First-principles data

## β-ZrF4(100) with one added ZrF4 unit, ligand transfer F* + Si(CH3)3(NMe2) → NMe2* + SiF(CH3)3, which hands NMe2 to the added Zr atom (originally bonded to 6 F), 1.54 nm² cell
r²SCAN+rVV10 results
bond distance of the new N–Zr bond in the final state: 1.99 Å